Compound	Symmetry	Case	Functional	Remark	Result	measured
InCuO	Aem2	-	PBE	-	V/N 17.8 Å³ per atom	-
β-NaFeO2-type MgSiN2	-	-	LDA	-	V/N 10.4 Å³ per atom	-
trigonal AlIn5N6	No. 157	-	GFN1-xTB (tight binding)	-	V/N 16.5 Å³ per atom	-
Ni	-	-	PBE	-	net magnetization 0.64 μB per atom	saturation moment per atom 0.6 μB (bulk value)
hexagonal Al5Co2	No. 194	+3% biaxial strain in the (0001) plane	vdW-DF-cx	-	near-Fermi-level density of states (DOS, window half-width ≈ 0.4 eV) 0.329 states/eV per atom	-
wurtzite ZnS	-	-2% biaxial strain in the (0001) plane	PET-OMat-S (machine-learned potential)	-	E(ε) − E(0) 7.540 meV atom⁻¹; avg. in-plane stress (+ = tension) -3.023 GPa	-
tetragonal Cu2CaSi2	No. 139	-	PBEsol	-	c-axis resistivity–mean free path product 9.549 10⁻¹⁶ Ω m²	-
InTe	P63/mmc	at 1.5 GPa	PBE+D3(BJ)	-	ρ_calc 5.997 g/cm3; mean NN distance 2.797 Å; shortest interatomic distance involving In 2.758 Å	InTe (I4/mcm) at ambient pressure: density 6.29 g/cm³ (298 K)
orthorhombic TiZrPb2O6	No. 38	-1.5% biaxial strain in the (001) plane	PBE+U	doubtful	hole eff. mass (directional harmonic avg.) 0.618 m_e	-
trigonal ZnCdSSe	No. 156	-	PBE+D3(BJ)	-	wavenumber of the lowest-lying optical phonon at the Brillouin zone centre (negative if imaginary) 33.38 1/cm	-
Al2AsSb	P3m1	+2% biaxial strain in the (0001) plane, other dimensions held	PBEsol	-	E(ε) − E(0) 9.034 meV atom⁻¹; avg. in-plane stress (+ = tension) 2.710 GPa	-
trigonal ZnCd2MgO4	No. 156	-	PBE	-	V/N 14.6 Å³ per atom	-
cubic AlP	-	-	PBEsol0	-	computed energy gap 2.91 eV	band gap 2.45 eV (300 K)
PbTiO2Se	P4/mmm	-	PBEsol	-	V/N 16.1 Å³ per atom	-
cubic CaSO4	No. 216	+1% uniaxial strain along [111]	PBE	-	cell parameter a 8.530 Å; ρ_calc 1.457 g/cm3; mean NN distance 1.604 Å; minimum distance from O to its nearest neighbors 1.483 Å; maximum first-shell O–neighbour separation r_max 1.484 Å; mean transverse normal strain -0.417 %	unstrained CaSO4 (anhydrite, Cmcm): density 2.963 g/cm³ (single crystal, 298 K)
orthorhombic WP2	No. 36	-	PET-OMAD-S (machine-learned potential)	-	E_f -0.46 eV per atom	-
tetragonal Cu2BaPAs	No. 107	-	PBE	-	near-Fermi-level density of states (DOS, window half-width ≈ 0.2 eV) 0.475 states/eV per atom	-
hexagonal Be4CuP3	No. 187	at 1 GPa	PET-OMat-S (machine-learned potential)	-	V/N 12.7 Å³ per atom	-
trigonal AuSbSe2	No. 156	-	PBE	-	V/N 30.5 Å³ per atom	-
orthorhombic Bi2ZnBa2	No. 72	+3% biaxial strain in the (010) plane	MACE-MPA-0 (machine-learned potential)	-	E(ε) − E(0) 11.82 meV atom⁻¹; avg. in-plane stress (+ = tension) 1.511 GPa	-
tetragonal NbTiN2	No. 123	-	PBE	-	near-Fermi-level density of states (DOS, window half-width ≈ 0.2 eV) 0.458 states/eV per atom; mean magnitude of the group velocity on the Fermi surface 7.935 10⁵ m/s	-
In2Ga5As7	R3m	-1% biaxial strain in the (0001) plane	PBE	-	E(ε) − E(0) 2.156 meV atom⁻¹; avg. in-plane stress (+ = tension) -1.291 GPa	-
MoSnSe4	P-6m2	on the lattice of MoReSe4	r2SCAN+rVV10	-	near-Fermi-level density of states (DOS, window half-width ≈ 0.2 eV) 0.354 states/eV per atom	-
tetragonal AlCuRbN2	No. 115	+0.5% biaxial strain in the (001) plane	PBE	-	near-Fermi-level density of states (DOS, window half-width ≈ 0.2 eV) 0.512 states/eV per atom; spin polarization near EF 26.95 %; highest spin magnetic moment among all atomic sites 0.272 μ_B; E(ε) − E(0) 0.202 meV atom⁻¹	-
cubic BaTiO3	Pm-3m	-	WC	-	E_f -3.39 eV per atom	BaTiO3 (P4mm): formation enthalpy -1659.8 kJ/mol (298 K)
orthorhombic WTaSi4	No. 65	-	PBEsol	-	E_f -0.48 eV per atom	-
Cr2Te2O9	Fdd2	-	r²SCAN	-	net magnetization 0.15 μB per atom	-
cubic KBr	No. 221	-	WC	-	computed energy gap 3.99 eV	KBr (NaCl structure, Fm-3m): band gap 7.5 eV (approximate value)
orthorhombic AlTi	No. 62	-	PBE	-	computed energy gap 0.00 eV	AlTi (phase not stated): band gap 0 eV (metallic, no gap)
hexagonal TaP	No. 187	-	WC	-	near-Fermi-level density of states (DOS, window half-width ≈ 0.2 eV) 0.150 states/eV per atom; mean magnitude of the group velocity on the Fermi surface 4.152 10⁵ m/s	-
hexagonal ZnSe	-	+1.2% biaxial strain in the (10-10) plane	PBE	-	E(ε) − E(0) 2.037 meV atom⁻¹; avg. in-plane stress (+ = tension) 1.242 GPa	-
trigonal ordered Hg0.5Zn0.5S	No. 156	-3% biaxial strain in the (0001) plane, other dimensions held	LDA	-	computed energy gap 0.00 eV	-